Simulation summary

Within r2SCAN meta-GGA, LiSCN (lithium sulfocyanate) (Pnma) is found to have an EFG V$_{zz}$ (Li) of 0.054 ×10²¹ V/m², a lithium electric field gradient (EFG) asymmetry parameter of 0.99, a size of the Li NMR quadrupolar coupling C$_{Q}$ of 0.052 MHz, a highest nuclear quadrupole resonance frequency of lithium of 0.030 MHz, an EFG V$_{zz}$ (C) of -3.84 ×10²¹ V/m² and a carbon electric field gradient (EFG) asymmetry parameter of 0.08.
Within r2SCAN+rVV10, Ba2 Ca1 Pt4 Sb3 (P$\bar{4}$m2) is found to have an EFG V$_{zz}$ (Ba) of -4.47 ×10²¹ V/m², a barium electric field gradient (EFG) asymmetry parameter of 0.92, a size of the Ba NMR quadrupolar coupling C$_{Q}$ of 25.5 MHz, a highest nuclear quadrupole resonance frequency of barium of 14.4 MHz, an EFG V$_{zz}$ (Ca) of 3.52 ×10²¹ V/m² and a calcium electric field gradient (EFG) asymmetry parameter of 0.00.
C$_{4}$H$_{8}$F$_{4}$MoN$_{2}$O$_{4}$Zn (P3$_{1}$21) was studied in r2SCAN+rVV10, where its EFG V$_{zz}$ (Zn) equals 3.15 ×10²¹ V/m², its zinc electric field gradient (EFG) asymmetry parameter equals 0.83, its size of the Zn NMR quadrupolar coupling C$_{Q}$ equals 9.31 MHz, its highest nuclear quadrupole resonance frequency of zinc equals 2.53 MHz, its EFG V$_{zz}$ (Mo) equals 10.0 ×10²¹ V/m² and its molybdenum electric field gradient (EFG) asymmetry parameter equals 0.99.
As1 Sc1 Sr1 (P4/nmm) was studied in r2SCAN+rVV10, where its EFG V$_{zz}$ (Sr) equals -1.24 ×10²¹ V/m², its strontium electric field gradient (EFG) asymmetry parameter equals 0.00, its size of the Sr NMR quadrupolar coupling C$_{Q}$ equals 9.16 MHz, its highest nuclear quadrupole resonance frequency of strontium equals 1.53 MHz, its EFG V$_{zz}$ (Sc) equals 0.68 ×10²¹ V/m² and its scandium electric field gradient (EFG) asymmetry parameter equals 0.00.
Within r2SCAN+rVV10, Al2 I1 La2 (P6$_{3}$/mmc) is found to have an EFG V$_{zz}$ (La) of 1.96 ×10²¹ V/m², a lanthanum electric field gradient (EFG) asymmetry parameter of 0.00, a size of the La NMR quadrupolar coupling C$_{Q}$ of 9.76 MHz, a highest nuclear quadrupole resonance frequency of lanthanum of 2.09 MHz, an EFG V$_{zz}$ (Al) of -0.14 ×10²¹ V/m² and an aluminum electric field gradient (EFG) asymmetry parameter of 0.00.
O14 S1 Te4 Y2 (P$\bar{1}$) was studied in r2SCAN meta-GGA, where its EFG V$_{zz}$ (S) equals -1.38 ×10²¹ V/m², its sulfur electric field gradient (EFG) asymmetry parameter equals 0.54, its size of the S NMR quadrupolar coupling C$_{Q}$ equals 2.32 MHz and its highest nuclear quadrupole resonance frequency of sulfur equals 1.21 MHz.
Ag1 Cu1 F8 Sr2 (P$\bar{1}$) was studied in r2SCAN+U, where its EFG V$_{zz}$ (Cu) equals -15.2 ×10²¹ V/m², its copper electric field gradient (EFG) asymmetry parameter equals 0.11, its size of the Cu NMR quadrupolar coupling C$_{Q}$ equals 81.0 MHz and its highest nuclear quadrupole resonance frequency of copper equals 40.6 MHz.
Au1 Ba3 Rh1 (P2$_{1}$/m) was studied in r2SCAN meta-GGA, where its EFG V$_{zz}$ (Rh) equals 3.27 ×10²¹ V/m² and its rhodium electric field gradient (EFG) asymmetry parameter equals 0.01.
C1 Co3 W3 (Fd$\bar{3}$m) was studied in r2SCAN meta-GGA, where its EFG V$_{zz}$ (W) equals 19.5 ×10²¹ V/m², its tungsten electric field gradient (EFG) asymmetry parameter equals 0.91, its EFG V$_{zz}$ (C) equals -0.13 ×10²¹ V/m² and its carbon electric field gradient (EFG) asymmetry parameter equals 0.00.
Within r2SCAN meta-GGA, Au1 Mg4 Zn1 (I422) is found to have an EFG V$_{zz}$ (Mg) of 1.29 ×10²¹ V/m², a magnesium electric field gradient (EFG) asymmetry parameter of 0.87, a size of the Mg NMR quadrupolar coupling C$_{Q}$ of 6.23 MHz, a highest nuclear quadrupole resonance frequency of magnesium of 1.68 MHz, an EFG V$_{zz}$ (Zn) of -4.10 ×10²¹ V/m² and a zinc electric field gradient (EFG) asymmetry parameter of 0.00.
C2 N3 O1 Zr6 (C2/m) was studied in r2SCAN meta-GGA, where its EFG V$_{zz}$ (C) equals -0.21 ×10²¹ V/m², its carbon electric field gradient (EFG) asymmetry parameter equals 0.70, its EFG V$_{zz}$ (O) equals 0.73 ×10²¹ V/m², its oxygen electric field gradient (EFG) asymmetry parameter equals 0.25, its size of the O NMR quadrupolar coupling C$_{Q}$ equals 0.455 MHz and its highest nuclear quadrupole resonance frequency of oxygen equals 0.135 MHz.
Within r2SCAN meta-GGA, NaLiPbF6 (P-31c) is found to have an EFG V$_{zz}$ (Na) of 0.026 ×10²¹ V/m², a sodium electric field gradient (EFG) asymmetry parameter of 0.00, a size of the Na NMR quadrupolar coupling C$_{Q}$ of 0.065 MHz, a highest nuclear quadrupole resonance frequency of sodium of 0.032 MHz, an EFG V$_{zz}$ (Li) of -0.045 ×10²¹ V/m² and a lithium electric field gradient (EFG) asymmetry parameter of 0.00.